We ran PBEsol ΔSCF on r²SCAN+rVV10 geometries on a C atom (bonded to 2 O and C, and to Ta of the surface) of intact adsorbed acetic acid on Ta(110) (clean surface) (adsorbed at a surface density of 0.81 × 10¹⁴ per cm²) (remark: not checked against measurements; at best metastable, as a reacted form is lower) and found that its work-function-corrected C 1s BE shift (adsorbate-free surface Φ added) relative to C bonded to 2 O and C in gas-phase AcOH is -3.08 eV.
When Hf(NMe2)4 adsorbed on hydroxylated monoclinic ZrO2(-111), with 2.3 terminal OH, 2.3 bridging OH and 2.3 H2O per nm² (coverage 0.75 per nm², reacted: HfC8H25N4 (with H from the surface, on O and Zr)) is calculated with HSE06-D3//r²SCAN+rVV10 (remark: not checked against measurements; other products may be lower), the reaction energy for chemisorption from the gas, with reaction at the surface (negative = exothermic) is -3.36 eV.
We ran HSE on Au on Ti's site in tetragonal SrTiO3 (I4/mcm) (charge 0, spin 1/2, about C1 symmetry, nucleus: O with 1 Ti at 1.87 Å, 1 Au at 2.14 Å and 3 Sr at 2.54 to 2.89 Å, 2.14 Å from the atom with the most spin) (remark: this charge is never the stable one; some of the distortion may be the host's own) and found that its principal component of A(¹⁷O) with the smallest absolute value is -82.6 MHz, its intermediate-magnitude principal value of the ¹⁷O hyperfine tensor is -82.7 MHz, its ¹⁷O HFC principal value Aii (greatest in magnitude) is -182 MHz and its core contribution to the ¹⁷O Fermi contact term is 27.9 MHz.
When the etch step PF3(g) → F (on 1 Al) + PF2 (on 1 O) (PF3 breaking its P-F bond) on clean amorphous Al2O3 surface (1.11 nm² supercell) is calculated with r²SCAN+rVV10 (remark: not checked against measurements; one patch of a glass that a learned potential made), the activation energy from the adsorbed state is 0.07 eV, the transition-state energy relative to the separated reactants is -0.72 eV and the energy barrier for the reverse reaction is 1.54 eV.